With PET-OMAD-S (machine-learned potential), we obtain for B2 ScCu (Pm-3m) a G_VRH of 40.73 GPa, an isotropic Young's modulus in the Voigt–Reuss–Hill (VRH) scheme of 106.2 GPa, a second-order elastic constant C11 of 126.0 GPa, a second-order elastic constant C12 of 72.51 GPa, a second-order elastic constant C44 of 53.98 GPa and a Poisson's ratio (Hill) of 0.304. With HSEsol, we obtain for the Mn-Co-Pb compound MnCo2Pb (Fm-3m) (remark: doubtful) a G_VRH of 51.78 GPa, an isotropic Young's modulus in the Voigt–Reuss–Hill (VRH) scheme of 125.7 GPa, a second-order elastic constant C11 of 112.1 GPa, a second-order elastic constant C12 of 53.57 GPa, a second-order elastic constant C44 of 75.86 GPa and a Poisson's ratio (Hill) of 0.213. With PET-OMat-S (machine-learned potential), we obtain for In6NP4As (P3m1) a G_VRH of 29.13 GPa, an isotropic Young's modulus in the Voigt–Reuss–Hill (VRH) scheme of 75.18 GPa, a second-order elastic constant C11 of 101.5 GPa, a second-order elastic constant C12 of 40.74 GPa, a second-order elastic constant C13 of 32.70 GPa and a second-order elastic constant C33 of 123.9 GPa. With PBEsol, we obtain for Sr4HfGe3O12 (P-1) a G_VRH of 80.95 GPa, an isotropic Young's modulus in the Voigt–Reuss–Hill (VRH) scheme of 210.2 GPa, a Poisson's ratio (Hill) of 0.298, a longitudinal acoustic velocity (polycrystalline average) of 6.489 km/s and a polycrystalline transverse sound velocity of 3.478 km/s. Calculations on ZrSn2C3 (Imm2) with PET-OMat-S (machine-learned potential) yield a G_VRH of 51.14 GPa, an isotropic Young's modulus in the Voigt–Reuss–Hill (VRH) scheme of 135.2 GPa, a Poisson's ratio (Hill) of 0.322, a longitudinal acoustic velocity (polycrystalline average) of 5.662 km/s, a polycrystalline transverse sound velocity of 2.904 km/s and a Debye temperature ΘD from the average sound velocity of 379.3 K. Calculations on Ag2InAlO4 (silver indium aluminum oxide) (P-3m1) with MACE-MPA-0+D3(BJ) (machine-learned potential) yield a G_VRH of 46.67 GPa, an isotropic Young's modulus in the Voigt–Reuss–Hill (VRH) scheme of 125.4 GPa, a second-order elastic constant C11 of 198.8 GPa, a second-order elastic constant C12 of 81.87 GPa, a second-order elastic constant C13 of 72.87 GPa and a second-order elastic constant C33 of 396.4 GPa. Calculations on GeSi4C5 (Imm2) with PET-OMat-S (machine-learned potential) yield a G_VRH of 172.9 GPa, an isotropic Young's modulus in the Voigt–Reuss–Hill (VRH) scheme of 401.5 GPa, a Poisson's ratio (Hill) of 0.161, a Vickers hardness (empirical model) of 26.10 GPa, a longitudinal acoustic velocity (polycrystalline average) of 10.66 km/s and a polycrystalline transverse sound velocity of 6.774 km/s. With PET-OMat-S (machine-learned potential), we obtain for La2PTe (P4/mmm) a G_VRH of 32.68 GPa, an isotropic Young's modulus in the Voigt–Reuss–Hill (VRH) scheme of 84.09 GPa, a second-order elastic constant C11 of 108.1 GPa, a second-order elastic constant C12 of 67.90 GPa, a second-order elastic constant C13 of 20.81 GPa and a second-order elastic constant C33 of 155.7 GPa. Calculations on Li9Bi2Sb (lithium bismuth antimonide) (Immm) with PET-OMAD-S (machine-learned potential) yield a G_VRH of 20.23 GPa, an isotropic Young's modulus in the Voigt–Reuss–Hill (VRH) scheme of 49.38 GPa, a largest normal-mode wavenumber at the simulation cell's Brillouin-zone center of 386.3 cm-1, a ΔH_mix relative to Li3Sb (Fm-3m) and Li3Bi (Fm-3m) of 1.313 meV per atom, a Poisson's ratio (Hill) of 0.220 and a longitudinal acoustic velocity (polycrystalline average) of 3.484 km/s. With PET-MAD-S 1.6+D3(BJ) (machine-learned potential), we obtain for ScSO (Cmce) a G_VRH of 50.11 GPa, an isotropic Young's modulus in the Voigt–Reuss–Hill (VRH) scheme of 132.2 GPa, a Poisson's ratio (Hill) of 0.319, a longitudinal acoustic velocity (polycrystalline average) of 7.109 km/s, a polycrystalline transverse sound velocity of 3.666 km/s and a Debye temperature ΘD from the average sound velocity of 509.4 K. With PET-OMat-S (machine-learned potential), we obtain for the Y-Ru-Pd-Zn compound Y2RuPdZn (Imm2) a G_VRH of 29.27 GPa, an isotropic Young's modulus in the Voigt–Reuss–Hill (VRH) scheme of 79.68 GPa, a Poisson's ratio (Hill) of 0.361, a longitudinal acoustic velocity (polycrystalline average) of 4.287 km/s, a polycrystalline transverse sound velocity of 1.998 km/s and a Debye temperature ΘD from the average sound velocity of 245.1 K. With PET-OMAD-S (machine-learned potential), we obtain for Cd3Pt4Cu (I4/mmm) a G_VRH of 52.08 GPa, an isotropic Young's modulus in the Voigt–Reuss–Hill (VRH) scheme of 141.6 GPa, a second-order elastic constant C11 of 218.9 GPa, a second-order elastic constant C12 of 130.5 GPa, a second-order elastic constant C13 of 150.3 GPa and a second-order elastic constant C33 of 215.7 GPa. Calculations on Sc5GaN6 (scandium gallium nitride) (Pmmm) with PBEsol yield a G_VRH of 147.6 GPa, an isotropic Young's modulus in the Voigt–Reuss–Hill (VRH) scheme of 359.8 GPa, a Poisson's ratio (Hill) of 0.218, a longitudinal acoustic velocity (polycrystalline average) of 9.231 km/s and a polycrystalline transverse sound velocity of 5.540 km/s. Calculations on the Ti-Ru compound Ti5Ru3 (P4/mmm) with MACE-MPA-0 (machine-learned potential) yield a G_VRH of 83.18 GPa, an isotropic Young's modulus in the Voigt–Reuss–Hill (VRH) scheme of 217.6 GPa, a second-order elastic constant C11 of 357.8 GPa, a second-order elastic constant C12 of 94.51 GPa, a second-order elastic constant C13 of 112.3 GPa and a second-order elastic constant C33 of 349.0 GPa. With MACE-MPA-0 (machine-learned potential), we obtain for the W-Ni-Ag compound WNi2Ag (P4/mmm) a G_VRH of 63.17 GPa, an isotropic Young's modulus in the Voigt–Reuss–Hill (VRH) scheme of 166.8 GPa, a second-order elastic constant C11 of 270.4 GPa, a second-order elastic constant C12 of 94.14 GPa, a second-order elastic constant C13 of 114.0 GPa and a second-order elastic constant C33 of 211.8 GPa. Calculations on SrC2N2Se2 (C2/c) with PET-OMat-S (machine-learned potential) yield a G_VRH of 18.64 GPa, an isotropic Young's modulus in the Voigt–Reuss–Hill (VRH) scheme of 44.47 GPa, a Poisson's ratio (Hill) of 0.193, a longitudinal acoustic velocity (polycrystalline average) of 3.878 km/s, a polycrystalline transverse sound velocity of 2.392 km/s and a Debye temperature ΘD from the average sound velocity of 281.8 K.